{"compound": "Pd5Se2Sn", "space_group": "I4/mmm", "method": "rev-vdW-DF2", "remark": "doubtful: it includes the strain energy of another functional's geometry", "E_form [eV atom⁻¹]": -0.29}
{"compound": "GaHf2", "space_group": "I4/mcm", "method": "DFT (r2SCAN)", "E_form [eV atom⁻¹]": -0.47}
{"compound": "Cd2CoNi", "space_group": "P4/mmm", "method": "DFT (LDA)", "remark": "doubtful: it includes the strain energy of another functional's geometry", "E_form [eV atom⁻¹]": 0.26}
{"compound": "ScLiSSe", "space_group": "R3m", "method": "hybrid DFT (HSE06)", "E_form [eV atom⁻¹]": -1.85}
{"compound": "Ag6AlGa3Sr2", "space_group": "P-6m2", "method": "DFT (LDA)", "remark": "doubtful: it includes the strain energy of another functional's geometry", "E_form [eV atom⁻¹]": -0.26}
{"compound": "Al5Sn", "space_group": "Cmmm", "method": "PET-OMAD-S (machine-learned potential)", "E_form [eV atom⁻¹]": 0.09}
{"compound": "BaO5SrZn3", "space_group": "Amm2", "method": "WC", "remark": "doubtful: it includes the strain energy of another functional's geometry", "E_form [eV atom⁻¹]": -1.78}
{"compound": "FKO4SZn", "space_group": "C2/c", "method": "DFT-PBEsol", "E_form [eV atom⁻¹]": -1.84}
{"compound": "MoAs2", "space_group": "Cmc21", "method": "vdW-DF-C09", "remark": "doubtful: it includes the strain energy of another functional's geometry", "E_form [eV atom⁻¹]": -0.17}
{"compound": "AgLa5", "space_group": "P4/mmm", "method": "vdW-DF-cx", "E_form [eV atom⁻¹]": -0.08}
{"compound": "AuPt2", "space_group": "I4/mmm", "method": "RPA@r2SCAN", "E_form [eV atom⁻¹]": 0.06}
{"compound": "Al2Ga2STe5", "space_group": "Cm", "method": "HSE06+D3(BJ)", "remark": "doubtful: this method may have relaxed the cell to another structure than the given one", "E_form [eV atom⁻¹]": -0.50}